First-principles data

CsMgBeCl5 in #1 by PET-MAD-S 1.6 (machine-learned potential) (remark: without LO-TO splitting) → top optical phonon 636 cm⁻¹
MgTiRhAl in #216 by GGA-PBEsol → hole mass (harmonic mean over directions) 1.035 m_e, shear modulus (Hill average) 64.37 GPa, Young's modulus (Hill average) 167.4 GPa, elastic constant C11 181.4 GPa, elastic constant C12 118.8 GPa